Relaxed structures from a DFT study of one He atom in amorphous As2Se3

They can include metastable forms, forms that only their symmetry keeps from distorting, and reference structures, such as a clean host or a free molecule. Many lattices were held, and may come from another functional. Learned potentials proposed many of the starting structures, and made any amorphous part.

A cell of the film with one added He (42 As, 1 He and 63 Se atoms), relaxed in r2SCAN+rVV10:
106
Lattice="14.9012 -0.2211 -0.0206 -0.2177 14.3998 -0.0265 -0.032 -0.0269 14.0221" pbc="T T T"
As 10.981 9.771 0.129
Se 1.734 12.036 0.181
As 5.635 6.116 0.441
As 12.345 3.6 0.488
As 4.617 1.238 0.685
As 2.063 4.187 0.885
As 1.087 0.567 1.002
As 9.363 5.339 1.197
Se 1.267 6.452 1.417
Se 13.577 11.941 1.739
Se 6.336 10.699 1.85
Se 0.524 2.787 2.057
Se 4.09 3.757 2.254
Se 9.507 7.516 2.261
Se 8.357 2.461 2.361
As 3.979 10.498 2.4
As 8.703 12.602 2.455
Se 3.425 0.04 2.736
Se 10.845 13.812 2.724
As 7.171 7.49 2.832
As 14.735 10.06 2.778
As 6.667 0.916 3.03
Se 12.627 8.95 3.059
As 10.546 2.683 3.441
Se 4.055 8.303 3.419
As 13.204 6.613 3.458
Se 0.705 6.916 3.657
Se 9.325 10.654 3.786
As 3.368 2.094 3.937
As 7.099 9.744 3.929
Se 14.741 0.152 4.238
Se 7.426 13.535 4.254
Se 13.56 3.511 4.496
Se 3.865 11.511 4.594
Se 10.825 0.644 4.737
Se 5.591 1.925 4.938
As 7.33 5.976 4.855
Se 0.188 11.347 4.941
As 13.202 12.647 4.952
Se 10.029 4.295 5.14
Se 5.062 6.2 5.586
As 4.237 9.351 5.636
Se 12.788 6.738 5.829
As 13.814 1.569 5.902
Se 8.663 7.61 6.127
As 12.22 4.459 6.228
Se 1.955 9.096 6.423
Se 11.927 9.88 6.553
Se 1.146 2.333 6.833
Se 1.996 5.497 7.038
Se 2.405 13.482 7.016
As 8.513 0.971 7.117
As 4.932 4.216 7.051
Se 13.212 13.229 7.311
Se 7.305 3.922 7.454
Se 9.145 13.108 7.483
Se 5.694 11.751 7.588
As 13.645 10.879 7.929
Se 10.336 2.23 8.071
As 7.31 8.088 8.072
As 0.464 4.111 8.302
As 2.176 7.588 8.296
As 11.001 9.012 8.614
As 1.298 0.16 8.728
Se 8.737 9.932 8.695
As 3.922 12.791 8.764
Se 14.75 7.593 8.858
Se 6.96 0.743 8.981
He 11.275 5.774 8.991
As 7.383 12.812 9.062
Se 4.694 5.201 9.23
Se 3.075 1.624 9.61
As 2.594 10.861 9.584
As 6.972 4.613 9.775
Se 8.152 6.718 9.861
Se 12.191 10.692 9.874
Se 13.225 1.379 9.971
As 10.845 0.952 10.057
Se 1.548 3.25 10.321
Se 0.883 12.412 10.256
As 12.846 3.644 10.784
As 0.314 8.737 11.089
As 10.475 3.005 11.479
Se 4.056 10.838 11.548
As 4.005 7.513 11.721
As 9.302 12.07 11.727
Se 13.172 7.519 11.828
As 6.398 -0.047 11.994
Se 1.659 6.946 12.019
Se 9.903 8.793 12.212
Se 4.56 5.247 12.385
As 2.994 12.891 12.389
Se 8.055 10.178 12.631
Se 6.201 2.139 12.774
Se 14.042 3.632 12.848
Se 8.352 13.949 12.922
Se 14.189 -0.031 13.283
Se 2.564 1.423 13.356
Se 7.734 5.634 13.439
As 14.272 12.001 13.405
Se 11.104 12.103 13.371
Se 10.922 1.884 13.533
Se 11.16 5.536 13.679
Se 4.948 8.36 13.789
Se 13.097 8.573 13.938
Se 4.961 13.209 13.904

A cell of the film with one added He (42 As, 1 He and 63 Se atoms), relaxed in r2SCAN+rVV10:
106
Lattice="14.9012 -0.2211 -0.0206 -0.2177 14.3998 -0.0265 -0.032 -0.0269 14.0221" pbc="T T T"
As 10.959 9.759 0.149
Se 1.717 12.088 0.223
As 12.304 3.663 0.435
As 5.573 6.092 0.449
As 4.605 1.269 0.687
As 2.018 4.22 0.915
As 1.059 0.602 1.015
As 9.306 5.336 1.119
Se 1.223 6.483 1.46
Se 6.302 10.698 1.845
Se 13.557 11.943 1.759
Se 0.462 2.818 2.06
Se 9.476 7.507 2.199
Se 4.038 3.798 2.293
Se 8.398 2.433 2.363
As 3.95 10.505 2.429
As 8.683 12.606 2.453
Se 3.423 0.061 2.726
As 7.144 7.485 2.782
As 14.728 10.063 2.783
Se 10.841 13.781 2.75
As 6.669 0.931 3.023
Se 12.616 8.957 3.067
Se 4.031 8.307 3.441
As 10.589 2.636 3.458
As 13.188 6.626 3.506
Se 0.686 6.939 3.708
Se 9.305 10.645 3.759
As 7.084 9.725 3.908
As 3.353 2.102 3.95
Se 14.757 0.176 4.263
Se 7.399 13.534 4.25
Se 13.571 3.526 4.568
Se 3.896 11.514 4.628
Se 10.835 0.603 4.772
As 7.337 5.942 4.774
Se 5.586 1.951 4.925
Se 0.225 11.363 4.933
As 13.235 12.661 4.977
Se 10.043 4.291 5.102
Se 5.101 6.198 5.582
As 4.26 9.349 5.659
Se 12.774 6.75 5.88
As 13.844 1.575 5.952
Se 8.749 7.552 5.995
As 12.188 4.473 6.271
Se 1.983 9.124 6.481
Se 12.057 9.88 6.531
Se 1.185 2.343 6.863
As 8.512 0.885 7.1
As 4.949 4.228 7.064
Se 2.044 5.521 7.071
Se 2.437 13.472 7.056
Se 13.265 13.237 7.34
Se 7.323 3.816 7.371
Se 9.155 13.025 7.468
Se 5.687 11.653 7.659
As 13.731 10.894 7.95
Se 10.326 2.172 8.041
As 7.493 7.926 8.008
As 0.52 4.125 8.336
As 2.196 7.604 8.343
As 11.127 8.961 8.572
Se 8.848 9.824 8.642
As 1.341 0.184 8.754
As 3.938 12.757 8.814
Se 14.761 7.579 8.879
Se 6.976 0.659 8.983
As 7.416 12.736 9.073
Se 4.865 5.247 9.239
Se 3.131 1.634 9.631
As 7.13 4.511 9.695
Se 8.474 6.518 9.699
As 2.577 10.86 9.652
Se 13.247 1.451 9.934
Se 12.247 10.665 9.865
As 10.892 0.916 10.028
Se 1.616 3.27 10.347
He 6.077 9.047 10.27
Se 0.885 12.441 10.3
As 12.775 3.701 10.747
As 0.263 8.719 11.123
As 10.435 2.957 11.449
Se 4.024 10.859 11.626
As 9.317 12.069 11.737
As 3.879 7.459 11.767
Se 13.099 7.524 11.829
As 6.395 -0.05 11.996
Se 1.545 6.908 12.097
Se 9.884 8.798 12.223
Se 4.48 5.207 12.412
As 2.978 12.925 12.423
Se 8.05 10.2 12.648
Se 6.199 2.143 12.748
Se 13.999 3.682 12.8
Se 8.362 13.961 12.908
Se 14.164 -0.014 13.3
Se 2.543 1.46 13.373
Se 7.65 5.645 13.393
As 14.263 12.02 13.429
Se 11.105 12.094 13.397
Se 10.916 1.89 13.523
Se 11.065 5.536 13.559
Se 4.868 8.331 13.808
Se 4.953 13.249 13.936
Se 13.061 8.542 13.962

A cell of the film with one added He (42 As, 1 He and 63 Se atoms), relaxed in r2SCAN+rVV10:
106
Lattice="14.9012 -0.2211 -0.0206 -0.2177 14.3998 -0.0265 -0.032 -0.0269 14.0221" pbc="T T T"
As 10.972 9.757 0.141
He 1.767 9.146 0.157
Se 1.726 12.178 0.201
As 5.614 6.073 0.445
As 12.331 3.638 0.453
As 4.605 1.258 0.675
As 2.034 4.197 0.903
As 1.067 0.592 0.999
As 9.352 5.345 1.185
Se 1.237 6.444 1.434
Se 13.576 11.965 1.744
Se 6.317 10.713 1.834
Se 0.479 2.812 2.055
Se 9.491 7.525 2.243
Se 4.058 3.769 2.278
Se 8.35 2.503 2.403
As 3.962 10.515 2.4
As 8.691 12.62 2.451
Se 3.408 0.047 2.713
Se 10.835 13.823 2.737
As 7.154 7.497 2.81
As 14.726 10.08 2.78
As 6.658 0.94 3.035
Se 12.616 8.973 3.069
Se 4.034 8.314 3.407
As 10.559 2.692 3.46
As 13.184 6.636 3.485
Se 0.685 6.926 3.672
Se 9.308 10.664 3.769
As 3.336 2.09 3.935
As 7.082 9.752 3.91
Se 14.727 0.174 4.246
Se 7.405 13.545 4.248
Se 13.57 3.534 4.548
Se 3.875 11.516 4.6
Se 10.821 0.647 4.756
As 7.331 5.983 4.829
Se 5.553 1.912 4.947
Se 0.201 11.371 4.936
As 13.205 12.662 4.968
Se 10.047 4.326 5.138
Se 5.061 6.188 5.554
As 4.24 9.348 5.629
As 13.821 1.578 5.932
Se 12.795 6.763 5.863
Se 8.656 7.64 6.078
As 12.214 4.487 6.269
Se 1.959 9.108 6.431
Se 11.982 9.887 6.549
Se 1.166 2.33 6.846
As 4.929 4.226 7.046
Se 2.016 5.506 7.045
Se 2.42 13.46 7.032
As 8.506 0.921 7.094
Se 13.233 13.238 7.33
Se 7.306 3.863 7.388
Se 9.149 13.063 7.467
Se 5.688 11.666 7.634
As 13.689 10.89 7.937
Se 10.316 2.206 8.046
As 7.397 8.016 8.104
As 0.502 4.109 8.323
As 2.183 7.597 8.302
As 11.076 8.976 8.601
As 1.325 0.169 8.733
Se 8.808 9.877 8.714
As 3.93 12.756 8.786
Se 14.756 7.596 8.862
Se 6.951 0.69 8.959
As 7.399 12.769 9.058
Se 4.795 5.25 9.218
Se 3.119 1.616 9.605
As 2.577 10.851 9.619
As 7.056 4.549 9.716
Se 8.359 6.583 9.777
Se 13.236 1.458 9.929
Se 12.238 10.664 9.878
As 10.873 0.947 10.032
Se 1.607 3.252 10.327
Se 0.882 12.425 10.279
As 12.784 3.707 10.752
As 0.322 8.685 11.112
As 10.44 2.989 11.458
Se 4.012 10.833 11.598
As 3.989 7.473 11.73
As 9.313 12.058 11.724
Se 13.157 7.507 11.84
As 6.399 -0.051 11.985
Se 1.652 6.853 11.986
Se 9.898 8.782 12.221
Se 4.574 5.211 12.369
As 2.996 12.937 12.376
Se 8.052 10.173 12.624
Se 6.204 2.138 12.754
Se 14.012 3.676 12.801
Se 8.362 13.95 12.9
Se 14.148 0 13.289
Se 2.549 1.453 13.353
Se 7.713 5.621 13.439
As 14.267 12.039 13.405
Se 11.1 12.087 13.382
Se 10.912 1.9 13.523
Se 11.117 5.55 13.632
Se 4.926 8.315 13.806
Se 4.956 13.233 13.907
Se 13.088 8.56 13.953

A cell of the film with one added He (42 As, 1 He and 63 Se atoms), relaxed in r2SCAN+rVV10:
106
Lattice="14.9012 -0.2211 -0.0206 -0.2177 14.3998 -0.0265 -0.032 -0.0269 14.0221" pbc="T T T"
As 10.952 9.752 0.141
Se 1.725 12.061 0.186
As 12.307 3.665 0.442
As 5.57 6.107 0.474
As 4.606 1.255 0.684
As 2.026 4.204 0.91
As 1.064 0.588 0.998
As 9.316 5.339 1.148
Se 1.228 6.468 1.445
Se 13.567 11.952 1.742
Se 6.313 10.7 1.852
Se 0.467 2.8 2.049
Se 9.482 7.512 2.221
Se 4.041 3.781 2.295
Se 8.364 2.46 2.384
As 3.956 10.498 2.412
As 8.685 12.606 2.46
Se 3.414 0.046 2.721
Se 10.837 13.795 2.742
As 7.149 7.49 2.804
As 14.728 10.074 2.78
As 6.659 0.927 3.041
Se 12.617 8.967 3.065
As 10.569 2.658 3.45
Se 4.034 8.306 3.434
As 13.19 6.634 3.496
Se 0.689 6.941 3.69
Se 9.306 10.65 3.776
As 3.341 2.085 3.948
As 7.085 9.733 3.922
Se 14.743 0.179 4.25
Se 7.407 13.535 4.261
Se 13.562 3.534 4.539
Se 3.868 11.513 4.608
Se 10.827 0.625 4.759
As 7.34 5.956 4.802
Se 5.564 1.925 4.947
Se 0.216 11.378 4.928
As 13.22 12.668 4.972
Se 10.041 4.305 5.11
Se 5.096 6.207 5.589
As 4.239 9.355 5.651
As 13.824 1.585 5.929
Se 12.781 6.757 5.87
Se 8.742 7.577 6.021
As 12.196 4.479 6.258
Se 1.959 9.126 6.462
Se 12.044 9.889 6.534
Se 1.163 2.356 6.847
Se 2.023 5.524 7.049
Se 2.418 13.506 7.025
As 8.514 0.913 7.114
As 4.943 4.239 7.072
Se 13.254 13.248 7.334
Se 7.319 3.841 7.383
Se 5.698 11.784 7.543
Se 9.163 13.056 7.488
As 13.729 10.905 7.94
Se 10.333 2.196 8.045
As 7.498 7.952 8.046
As 0.496 4.139 8.319
As 2.164 7.602 8.324
As 11.125 8.975 8.582
As 1.328 0.208 8.733
Se 8.851 9.849 8.664
As 3.933 12.789 8.764
Se 14.735 7.58 8.871
Se 6.989 0.701 9.005
He 4.892 8.983 9.13
As 7.391 12.764 9.057
Se 4.851 5.266 9.243
Se 3.119 1.659 9.608
As 2.582 10.878 9.611
As 7.113 4.532 9.711
Se 8.464 6.534 9.733
Se 13.245 1.467 9.932
Se 12.263 10.672 9.868
As 10.889 0.933 10.03
Se 1.601 3.291 10.328
Se 0.899 12.453 10.275
As 12.774 3.714 10.752
As 0.268 8.728 11.108
As 10.436 2.971 11.455
Se 4.057 10.868 11.571
As 9.302 12.053 11.722
As 3.911 7.477 11.771
Se 13.115 7.522 11.832
As 6.398 -0.052 11.995
Se 1.569 6.926 12.075
Se 9.894 8.781 12.21
Se 4.495 5.223 12.426
As 2.992 12.917 12.397
Se 8.039 10.162 12.609
Se 6.201 2.138 12.757
Se 13.999 3.687 12.803
Se 8.359 13.939 12.91
Se 14.171 -0.021 13.275
Se 2.551 1.451 13.361
Se 7.65 5.637 13.429
As 14.266 12.012 13.409
Se 11.09 12.081 13.38
Se 10.915 1.897 13.528
Se 11.069 5.544 13.581
Se 4.874 8.348 13.822
Se 4.955 13.235 13.926
Se 13.065 8.551 13.959

A cell of the film with one added He (42 As, 1 He and 63 Se atoms), relaxed in r2SCAN+rVV10:
106
Lattice="14.9012 -0.2211 -0.0206 -0.2177 14.3998 -0.0265 -0.032 -0.0269 14.0221" pbc="T T T"
As 11.02 9.72 0.162
Se 1.715 12.045 0.189
As 5.636 6.031 0.408
As 12.367 3.601 0.461
As 4.623 1.22 0.663
As 2.073 4.182 0.891
As 1.08 0.566 0.988
As 9.377 5.281 1.135
Se 1.293 6.451 1.42
Se 6.305 10.748 1.734
Se 13.572 11.931 1.755
Se 0.513 2.789 2.042
Se 9.533 7.455 2.195
Se 4.081 3.74 2.28
Se 8.332 2.517 2.436
As 3.971 10.567 2.413
As 8.711 12.667 2.374
Se 3.426 0.008 2.698
As 7.196 7.456 2.744
Se 10.87 13.845 2.713
As -0.138 10.286 2.802
As 6.676 0.904 3.054
Se 12.668 8.931 3.066
Se 4.089 8.353 3.387
As 10.559 2.702 3.456
As 13.261 6.605 3.489
Se 9.365 10.633 3.535
Se 0.762 6.923 3.666
As 7.128 9.742 3.748
As 3.345 2.05 3.924
Se 14.764 0.166 4.246
Se 7.462 13.511 4.239
Se 13.58 3.517 4.521
Se 3.98 11.54 4.623
Se 10.836 0.652 4.739
As 7.363 6.01 4.816
Se 0.23 11.355 4.941
As 13.238 12.653 4.95
Se 5.55 1.861 4.958
Se 10.076 4.345 5.138
Se 5.081 6.186 5.513
As 4.341 9.355 5.619
As 13.841 1.576 5.921
Se 12.856 6.746 5.861
Se 8.668 7.673 6.077
He 7.88 10.808 6.202
As 12.246 4.477 6.26
Se 2.06 9.131 6.433
Se 11.922 9.891 6.558
Se 1.179 2.344 6.841
As 4.942 4.222 7.007
Se 2.048 5.52 7.03
Se 2.436 13.476 7.048
As 8.521 0.901 7.114
Se 7.318 3.831 7.332
Se 13.225 13.23 7.313
Se 9.202 13.077 7.558
Se 5.656 11.634 7.719
As 13.669 10.877 7.909
Se 10.302 2.223 8.066
As 7.436 7.975 8.137
As 0.517 4.136 8.303
As 2.238 7.604 8.296
As 11.092 8.956 8.63
As 1.32 0.177 8.736
As 3.918 12.777 8.83
Se -0.093 7.835 8.861
Se 8.823 9.814 8.861
Se 6.934 0.674 8.954
As 7.405 12.762 9.093
Se 4.839 5.232 9.187
Se 3.109 1.631 9.61
As 2.568 10.859 9.616
As 7.089 4.483 9.67
Se 8.423 6.493 9.751
Se 13.251 1.469 9.916
Se 12.264 10.656 9.884
As 10.889 0.958 10.04
Se 1.611 3.283 10.317
Se 0.867 12.427 10.277
As 12.816 3.71 10.769
As 0.349 8.716 11.094
As 10.47 2.996 11.47
Se 4.025 10.812 11.583
As 4.011 7.455 11.709
Se 13.197 7.504 11.817
As 9.322 12.012 11.761
As 6.395 -0.083 11.961
Se 1.665 6.898 12.007
Se 9.944 8.762 12.236
Se 4.574 5.186 12.34
As 2.976 12.882 12.39
Se 6.202 2.106 12.729
Se 8.079 10.119 12.674
Se 14.052 3.635 12.813
Se 8.362 13.938 12.876
Se 14.175 -0.031 13.276
Se 2.565 1.418 13.345
Se 7.736 5.583 13.393
As 14.253 12.001 13.413
Se 11.092 12.071 13.436
Se 10.933 1.88 13.523
Se 11.175 5.52 13.629
Se 4.948 8.28 13.788
Se 13.143 8.544 13.937
Se 4.955 13.205 13.892

A cell of the film with one added He (42 As, 1 He and 63 Se atoms), relaxed in r2SCAN+rVV10:
106
Lattice="14.9012 -0.2211 -0.0206 -0.2177 14.3998 -0.0265 -0.032 -0.0269 14.0221" pbc="T T T"
As 11.01 9.768 0.193
Se 1.701 12.013 0.153
As 12.301 3.675 0.438
As 5.572 6.11 0.475
As 4.596 1.203 0.654
As 2.049 4.145 0.827
As 1.05 0.551 0.973
As 9.329 5.372 1.14
Se 1.329 6.433 1.36
Se 6.327 10.788 1.81
Se 13.569 11.939 1.764
Se 0.473 2.78 1.998
Se 9.46 7.571 2.127
Se 4.052 3.705 2.224
As 3.984 10.578 2.419
As 8.707 12.72 2.447
Se 8.263 2.723 2.581
Se 3.403 -0.008 2.694
As 7.159 7.547 2.822
As -0.07 10.343 2.816
Se 10.829 13.967 2.757
As 6.649 1.018 3.083
Se 12.786 8.911 3.08
Se 4.085 8.356 3.384
As 10.53 2.853 3.526
As 13.411 6.605 3.566
Se 0.907 6.909 3.628
Se 9.344 10.732 3.707
As 3.278 2.046 3.89
As 7.11 9.831 3.882
Se 14.699 0.176 4.232
Se 7.412 13.609 4.261
Se 13.573 3.511 4.507
Se 3.914 11.525 4.642
He 10.739 7.812 4.74
Se 10.796 0.774 4.787
As 7.327 6.066 4.895
Se 5.451 1.88 4.99
Se 0.226 11.401 4.969
As 13.199 12.652 4.951
Se 10.158 4.534 5.219
Se 4.989 6.1 5.438
As 4.264 9.331 5.629
As 13.817 1.585 5.925
Se 13.182 6.727 5.969
Se 8.386 7.842 6.211
As 12.355 4.522 6.309
Se 1.973 9.09 6.403
Se 11.818 9.904 6.597
Se 1.164 2.347 6.847
Se 2.417 13.486 7.019
As 8.483 0.943 7.1
As 4.911 4.233 7.053
Se 2.025 5.507 7.068
Se 13.184 13.238 7.307
Se 7.299 3.891 7.359
Se 9.134 13.086 7.481
Se 5.69 11.691 7.635
As 13.593 10.878 7.916
Se 10.286 2.24 8.061
As 0.502 4.117 8.337
As 2.189 7.612 8.302
As 7.274 8.055 8.346
As 1.312 0.17 8.727
As 10.99 9.005 8.679
As 3.916 12.766 8.776
Se -0.137 7.852 8.887
Se 8.726 9.909 8.88
Se 6.921 0.716 8.958
As 7.381 12.798 9.071
Se 4.826 5.326 9.201
Se 3.103 1.613 9.612
As 2.564 10.846 9.563
As 7.055 4.532 9.703
Se 8.402 6.537 9.818
Se 13.206 1.459 9.931
Se 12.199 10.703 9.904
As 10.845 0.95 10.027
Se 0.862 12.405 10.237
Se 1.6 3.249 10.342
As 12.742 3.709 10.745
As 0.312 8.76 11.109
As 10.406 2.983 11.467
Se 4.021 10.804 11.529
As 3.981 7.509 11.743
Se 13.157 7.55 11.819
As 9.301 12.052 11.783
As 6.374 -0.077 11.959
Se 1.635 6.946 12.016
Se 9.909 8.803 12.282
Se 4.506 5.241 12.42
As 2.959 12.866 12.358
Se 6.149 2.113 12.72
Se 8.054 10.173 12.714
Se 13.984 3.679 12.788
Se 8.333 13.969 12.903
Se 14.162 -0.043 13.249
Se 2.542 1.382 13.328
Se 7.636 5.578 13.433
As 14.227 11.99 13.409
Se 10.886 1.914 13.543
Se 11.078 12.113 13.452
Se 11.083 5.562 13.57
Se 4.918 8.36 13.81
Se 4.936 13.178 13.863
Se 13.115 8.557 13.957

A cell of the film with one added He (42 As, 1 He and 63 Se atoms), relaxed in r2SCAN+rVV10:
106
Lattice="14.4986 0.0658 0.3982 0.066 14.5726 -0.5141 0.3982 -0.5143 14.3585" pbc="T T T"
Se 4.442 5.514 0.181
As 11.848 3.492 0.433
As 1.002 13.885 0.524
Se 7.752 3.251 0.582
Se 8.561 13.608 0.554
Se 12.47 7.074 0.918
Se 3.279 14.079 1.287
As 14.552 5.947 1.377
As 8.835 8.567 1.358
Se 0.362 11.663 1.35
Se 2.683 3.285 1.538
Se 11.016 1.574 1.635
Se 13.81 3.65 1.812
Se 10.121 10.504 1.84
Se 3.966 10.304 1.854
As 4.918 4.109 2.043
As 7.053 12.874 2.271
As 8.958 2.4 2.552
As 3.493 8.041 2.665
Se 1.143 8.556 2.809
As 9.759 4.767 2.87
Se 6.864 8.459 2.887
Se 11.578 13.186 3.143
Se 5.956 0.434 3.221
Se 0.169 6.474 3.32
As 5.471 10.451 3.711
Se 10.244 7.849 3.826
As 13.861 12.595 3.775
As 2.224 -0.076 3.942
As 2.162 3.693 3.894
Se 7.626 5.184 3.901
Se 4.058 5.163 4.13
Se 8.265 13.073 4.359
Se 11.245 4.511 4.745
As 8.153 7.454 4.747
Se 3.64 12.98 4.7
Se 13.145 10.541 4.803
Se 3.343 1.807 4.937
Se 4.288 8.733 4.908
As 10.951 11.619 4.909
Se 13.618 1.656 5.083
As 11.21 2.153 5.205
As 1.728 11.729 5.496
As 6.543 0.117 5.633
Se 7.693 2.222 5.788
Se 7.62 10.385 6.491
Se 11.179 13.35 6.613
As 1.979 4.47 6.925
Se 2.343 6.825 6.885
Se 0.747 13.421 6.974
He 5.189 5.31 7.223
As 5.999 11.962 7.209
Se 2.907 10.732 7.349
As 13.789 2.176 7.426
Se 14.086 4.586 7.434
Se 10.973 6.822 7.407
Se 11.402 2.385 7.652
Se 8.172 4.823 7.796
Se 14.058 8.842 7.757
Se 7.575 13.716 7.937
Se 10.718 10.115 8.055
As 8.123 2.431 8.163
Se 3.81 -0.062 8.324
As 12.187 12.034 8.348
As 7.793 8.941 8.474
As 0.821 7.246 8.703
As 2.368 12.774 8.651
Se 5.392 8.68 8.841
As 12.039 8.332 8.982
As 10.139 5.312 9.08
Se 5.949 2.484 9.188
Se 2.676 4.089 9.242
As 5.513 10.964 9.534
As 5.737 0.159 9.804
Se 2.195 8.676 10.082
Se 11.244 13.354 10.136
As 0.748 3.124 10.225
Se 7.809 10.66 10.159
Se 9.172 6.966 10.639
Se 14.114 11.038 10.609
Se 1.573 0.907 10.866
Se 4.833 5.795 10.97
As 13.354 13.244 11.358
Se 8.779 3.717 11.625
As 2.799 6.91 11.655
As 4.067 13.598 11.668
Se 12.158 5.195 11.811
Se 8.263 0.235 12.187
As 6.072 7.517 12.153
Se 1.306 3.914 12.44
As 9.88 5.667 12.545
Se 11.932 8.827 12.634
Se 1.959 12.738 12.619
Se 5.889 12.468 12.795
As 13.887 10.288 12.906
Se 4.595 1.194 13.011
Se 13.035 1.546 12.973
As 13.386 6.926 12.952
Se 4.002 8.492 13.022
As 0.898 1.597 13.105
As 9.572 2.027 13.138
Se 12.848 12.366 13.573
As 6.614 0.099 13.988
Se 6.859 6.174 14.037
Se 7.927 9.428 14.056
As 9.796 10.941 14.06

A cell of the film with one added He (42 As, 1 He and 63 Se atoms), relaxed in r2SCAN+rVV10:
106
Lattice="14.4986 0.0658 0.3982 0.066 14.5726 -0.5141 0.3982 -0.5143 14.3585" pbc="T T T"
Se 4.444 5.534 0.212
As 11.867 3.487 0.426
Se 8.566 13.615 0.548
As 1.004 13.892 0.533
Se 7.71 3.268 0.555
Se 12.461 7.042 0.917
Se 3.28 14.087 1.294
As 14.552 5.931 1.389
As 8.834 8.588 1.367
Se 0.358 11.683 1.385
Se 10.964 1.577 1.588
Se 2.695 3.302 1.57
Se 13.816 3.632 1.827
Se 3.963 10.311 1.836
Se 10.125 10.524 1.836
As 4.935 4.128 2.072
As 7.059 12.878 2.267
As 8.931 2.441 2.524
As 3.489 8.053 2.659
As 9.736 4.814 2.791
Se 1.136 8.559 2.781
Se 6.855 8.492 2.887
Se 5.959 0.436 3.22
Se 11.574 13.203 3.189
Se 0.172 6.48 3.325
As 5.446 10.482 3.709
Se 10.229 7.869 3.824
As 13.859 12.61 3.812
As 2.185 3.699 3.927
Se 7.618 5.205 3.87
As 2.231 -0.077 3.953
Se 4.084 5.171 4.165
Se 8.269 13.078 4.356
Se 11.231 4.566 4.655
As 8.134 7.465 4.739
Se 3.649 12.974 4.705
Se 13.148 10.536 4.804
Se 4.259 8.765 4.904
As 10.958 11.613 4.941
Se 13.626 1.699 4.974
Se 3.362 1.798 4.95
As 11.211 2.195 5.06
As 1.743 11.707 5.504
As 6.56 0.132 5.63
Se 7.73 2.229 5.778
Se 7.638 10.403 6.486
Se 11.205 13.332 6.654
Se 2.419 6.746 6.919
As 2.005 4.397 6.972
Se 0.746 13.387 6.982
As 6.014 11.973 7.215
As 13.75 2.139 7.336
Se 14.106 4.543 7.437
Se 10.988 6.784 7.393
Se 2.931 10.721 7.357
Se 11.363 2.41 7.492
Se 14.099 8.783 7.729
Se 8.08 4.874 7.79
Se 7.576 13.737 7.947
Se 10.75 10.059 8.019
As 8.092 2.482 8.161
Se 3.796 -0.071 8.325
As 12.174 11.988 8.392
As 7.814 8.944 8.458
As 0.854 7.198 8.699
As 2.372 12.757 8.661
Se 5.416 8.686 8.848
As 12.077 8.286 8.959
Se 5.894 2.497 9.131
As 10.072 5.318 9.063
Se 2.657 4.069 9.306
As 5.548 10.969 9.54
As 5.723 0.181 9.797
Se 2.198 8.646 10.085
Se 7.849 10.659 10.147
Se 11.165 13.19 10.226
As 0.73 3.084 10.267
He 11.43 2.147 10.444
Se 9.173 7.002 10.618
Se 14.137 10.987 10.637
Se 1.572 0.871 10.901
Se 4.835 5.793 10.99
As 13.318 13.175 11.373
Se 8.686 3.766 11.622
As 2.798 6.899 11.678
As 4.071 13.587 11.679
Se 12.113 5.164 11.8
Se 8.257 0.257 12.179
As 6.07 7.528 12.161
Se 1.297 3.885 12.472
As 9.842 5.688 12.53
Se 11.928 8.794 12.633
Se 1.968 12.718 12.636
Se 5.908 12.467 12.795
As 13.364 6.878 12.944
As 13.9 10.227 12.928
Se 4.589 1.184 13.026
Se 13.072 1.486 13.027
Se 3.999 8.504 13.021
As 9.539 2.079 13.108
As 0.929 1.563 13.15
Se 12.888 12.315 13.606
As 6.618 0.102 13.991
Se 7.932 9.443 14.049
Se 6.854 6.204 14.061
As 9.804 10.952 14.051
